LDA on PBEsol geometries gives a-Ni48Al12N40 (melt-quenched, begun with parallel moments) (remark: some light atoms bonded to each other; partly a metal with trapped N2 molecules; its elements have begun to separate, so it may depend on the cell's size; not fully relaxed; a learned potential made the glass) a mean on-site moment magnitude of 0.00 Bohr magnetons and a largest local magnetic moment magnitude of 0.00 Bohr magnetons. r²SCAN+rVV10 predicts that an α-In2Se3-type monolayer of Ga2O3 (in a form with sixfold metals and the middle anion centred (AbCaB), on the polar form's lattice) (remark: not checked against measurements) has a total-energy difference E − E(polar) of 89.23 meV per 5-atom cell. DFT-HSE06 gives La on Zr's site next to a vacancy of O in HfZrO4 (Pc) (on the O site with 1 Hf + 2 Zr neighbours at a mean 2.11 Å, net spin 1 μB at charge -2 and 0 μB at charge -3) (remark: one charge is never the lowest (negative U); such energies were too low in their lab check) an E_abs for electron photoemission to the conduction band from q = -3 (vertical) of 1.25 eV. r²SCAN+rVV10 gives the etch step SF4(g) → 2 F (each on 1 Hf) + SF2 (on 1 O), with the surface's O-Hf formed, and Hf-O and Hf-O parted (SF4 breaking its S-F bond) on bare amorphous HfO2 (1.19 nm² cell) (remark: not checked against measurements; one patch of a glass that a learned potential made) a reaction energy from the separated reactants to the product of -3.60 eV. transition-state theory with Eckart tunneling on ωB97M-V//ωB97X-D3(BJ) predicts that the gas-phase protolysis Sc(MeCp)3 + HI → Sc(MeCp)2I + MeCpH (MeCpH: 1-methylcyclopentadiene) (remark: this method missed its lab check on rates) has a log₁₀ of the rate coefficient in cm³ molecule⁻¹ s⁻¹ at 100 °C in the high-pressure limit of -16.0, a log₁₀ of the rate coefficient in cm³ molecule⁻¹ s⁻¹ at 200 °C in the high-pressure limit of -15.6, a log₁₀ of the rate coefficient in cm³ molecule⁻¹ s⁻¹ at 300 °C in the high-pressure limit of -15.3 and a log₁₀ of the rate coefficient in cm³ molecule⁻¹ s⁻¹ at 400 °C in the high-pressure limit of -15.0. PBEsol on HSE06 geometries gives Hf_Al–Ga_Al in sapphire (Al2O3) (charge 0, spin 1/2, about C3 symmetry, nucleus: Al with 6 O at 1.80 to 2.00 Å, 3.79 Å from the atom with the most spin, mean of 3 alike) (remark: this charge is never the stable one) an e²qQ/h of ²⁷Al of -4.78 MHz and a local spin population from Voronoi analysis of 0.004 electrons. r²SCAN-D4/SMD//B3LYP-D4 gives the transformation of SiF3(NHCH3) plus H3PO4 into CH3(NH2) plus SiF3(OP(O)(OH)2) under aqueous conditions (undissociated molecules at 1 mol/L in pure water, no explicit solvent) (remark: checked against only a few measurements) a ΔrG(25 °C) of -17.3 kJ/mol. r²SCAN+rVV10 on r²SCAN geometries gives cleavage fracture on a (111) plane decorated with Zn_Ir substitutional defects in Ir (Fm-3m) (3.91 Zn per nm² or 1 per 4 primitive cells of the plane, neutral cell, cut between atomic planes 2.22 Å apart) (remark: not checked against measurements) a relaxed work of separation W_sep (both surfaces combined) of 5.70 J m⁻². r²SCAN with a full core hole gives the mean spectrum of 64 random O atoms in amorphous InGaO_x (In/Ga = 1/5) (defect-free, 1 eV broadening, energy scale calibrated to ZnO's measured peak) (remark: such values missed their lab check; a learned potential made the glass) an O K-edge XANES onset energy at σ = 0.25 Mb of 532.60 eV, an O K-edge XAS centroid (528–548 eV) of 538.85 eV and a photon energy at the only peak of the oxygen K-edge X-ray absorption spectrum of 534.6 eV. harmonic transition-state theory on rev-vdW-DF2 gives the Pt(C2H5)F5* + H* → PtF5* + C2H6* step on the (111) surface of Pt (remark: this method missed its lab check on barriers; only an estimate, as no saddle converged) a log10 of the forward rate constant in site⁻¹ s⁻¹ at 200 °C and unit coverages of -5.0, a log10 of the forward rate constant in site⁻¹ s⁻¹ at 300 °C and unit coverages of -1.7, a log10 of the forward rate constant in site⁻¹ s⁻¹ at 400 °C and unit coverages of 0.6 and a log10 of the reverse rate coefficient in s⁻¹ per surface site at 300 °C, for unit coverages of the reacting species of 0.4. DFT-PBEsol gives a single Zn adatom on bare InAs(110) (remark: the same calculation in r2SCAN+rVV10 missed its lab check on metal adatoms) an E_ads (vs. isolated atom, negative = bound) of -0.918 eV. r²SCAN+rVV10 predicts that a loss peak (mostly the O-H stretch of weakly hydrogen-bonded OH bonded to B) in the infrared difference spectrum (after less before, reacting groups only, field normal to the surface, 20 cm-1 line width) of the step B-O-H* + Hf(NMe2)4 → B-O-Hf(NMe2)3* + HNMe2 (earlier: BCl3 binds at O-H and loses Cl as HCl, then H2O replaces the grafted group's Cl with OH, releasing HCl (twice)) on α-cristobalite SiO2(101) with a single-silanol density of 4.9 nm⁻² (1.6 nm² cell) (remark: not checked against measurements; the product may have lower forms) has an IR int. loss (normalized per cell, height-matched single line) of 33 km/mol. r²SCAN on HSE06 geometries predicts that Cu_Ge in rutile GeO2 (P42/mnm) (charge 0, spin 3/2, about Cs symmetry, nucleus: O with 2 Ge at 1.82 to 1.87 Å and 1 Cu at 1.94 Å, 1.94 Å from the atom with the most spin) (remark: in a test radical the isotropic part was over 25% off the all-electron value) has an isotropic part of the ¹⁷O hyperfine tensor of -23.5 MHz and an A_dip(¹⁷O) (A∥ = A_iso + 2A_dip) of -7.18 MHz. RPBE on r²SCAN geometries predicts that B on Ni's site in amorphous Ni50Ta50 (mean over sites) (remark: the same calculation in r2SCAN missed its lab check; a learned potential made the glass; only 2 sites gave a value; sites were chosen for an easy hop of the host's atom) has a relative activation energy for vacancy hopping vs Ni (barrier difference less binding) of -0.50 eV. HSE06 ΔSCF on r²SCAN+rVV10 geometries predicts that an O atom (in CHO2; bonded to C; accepting an H bond from N) of the adsorbed product of the step NH2* + HCOOH → O2CH* + NH3 on (10-10) surface of β-Si3N4 with NH2 and NH coverages of 4.5 and 4.5 nm⁻² (coverage 0.76 per nm²) (remark: not checked against measurements; the product may have lower forms; less sure, as electrons probably drifted into a level that the hole pulls down) has a ΔBE(O 1s) vs. O bonded to C in HCOOH(g) of -2.24 eV. PBEsol on HSE06 geometries predicts that Mg on C's site next to interstitial C in C (Fd-3m) (charge -1, spin 1/2, about Cs symmetry, nucleus: C with 4 C at 1.50 to 1.56 Å, 2.17 Å from the atom with the most spin, mean of 2 alike) has a ¹³C isotropic hyperfine parameter a_iso of 40.8 MHz, a dipolar ¹³C hyperfine coupling constant T (A∥ = a_iso + 2T) of 3.91 MHz and a local spin population from Voronoi analysis of 0.035 electrons.